crystal & symmetry & system & theory & calculated band gap [eV] \\
\hline
orthorhombic As1 Ni2 Sn1 & Pmmn, No. 59 & - & HSE06 & 0.0 \\
orthorhombic F2 O1 V1 & Imm2, No. 44 & isolated sheet, 3 layers & PBEsol+DMFT & 1.2 \\